DFT results

Mg2ZnSn5O8 (Pmm2) by DFT (LDA) (remark: doubtful: it includes the strain energy of another functional's geometry) -> ΔE_mix vs. P4mm Mg₃Sn₅O₈ and P4mm Zn₃Sn₅O₈ 0.313 meV per atom